{"compound": "Cs2Zn3Te2S2", "space_group": "Ima2, #46", "system": "P-for-S substitution", "method": "the study of a defect (r²SCAN, against HSE06's band edges)", "defect formation energy E_f (E_F at midgap, most favorable chemical potentials) [eV]": 0.44}
{"compound": "ReIr3Al5", "space_group": "Cmmm", "method": "r²SCAN", "formation energy per atom [eV per atom]": -0.81}
{"compound": "Ag2BeSiSe4", "space_group": "I-4, #82", "method": "HSE06", "valence band complexity factor N_v*K* from HSE06": 1.2, "HSE06 hole effective mass along the lightest direction [mₑ]": 0.63, "HSE06 hole effective mass along the heaviest direction [mₑ]": 0.85, "minimum vertical separation between the two highest valence bands near the VBM (HSE06) [eV]": 0.23, "assured valence-band Fermi surface complexity factor N_v*K* from HSE06": 1.2, "assured HSE06 hole DOS effective mass [mₑ]": 0.82}
{"compound": "ScTi8O6 (11-3)", "space_group": "P2/m, #10", "method": "r²SCAN", "E_vac − E_F [eV]": 3.40}
{"compound": "K2Ba(O2)2", "space_group": "C2/m, #12", "method": "HSE06", "computed bandgap energy [eV]": 3.97}
{"compound": "CsCu3O4", "space_group": "P4/mmm, #123", "method": "r²SCAN+U+rVV10", "density ρ [g/cm³]": 4.61, "E_compound − E_competing phases [meV/atom]": 67}
{"compound": "triiron silicide (Fe3Si)", "space_group": "Pm-3n, #223", "system": "H interstitial", "method": "r²SCAN", "remark": "in a cell of 16 atoms", "H binding energy (one added atom) [eV]": -0.49, "change in cell volume induced by one extra hydrogen atom [Å³]": 3.2}
{"compound": "A15 Mo3Pt (221)", "space_group": "Pm-3n, #223", "method": "r²SCAN", "γ_surf [J/m^2]": 2.91}
{"compound": "Ca2WTeO8", "space_group": "Pnc2, #30", "method": "r²SCAN", "bulk modulus K [GPa]": 96}
{"compound": "Ta2VO6", "space_group": "P42/mnm", "method": "r²SCAN+U", "density ρ [g/cm³]": 8.09, "E_compound − E_competing phases [meV/atom]": -60}
{"compound": "delafossite CuNbN2", "method": "r²SCAN", "formation energy per atom [eV per atom]": -0.58}
{"compound": "Mg4ZrN4", "space_group": "P-1, #2", "method": "r²SCAN", "density ρ [g/cm³]": 3.53, "E_compound − E_competing phases [meV/atom]": 115, "atomisation energy per atom [eV per atom]": 4.63}
{"compound": "BaCa7Mn15BeP16 (10-12)", "space_group": "P3m1, #156", "method": "r²SCAN", "remark": "may be polar", "γ_surf [J/m^2]": 1.10}
{"compound": "CaNi3Rh2", "space_group": "P6/mmm, #191", "method": "r²SCAN", "cell volume per atom [Å³/atom]": 14.9}
{"compound": "Mg4W3Mo2N10H2", "space_group": "Cmcm, #63", "method": "HSE06", "computed minimum direct band gap [eV]": 1.71, "computed E_g (with SOC) [eV]": 1.52}
{"compound": "tantalum oxyphosphate (TaO(PO4))", "space_group": "Pna2_1, #33", "method": "r²SCAN", "density ρ [g/cm³]": 4.78, "atomisation energy per atom [eV per atom]": 6.43}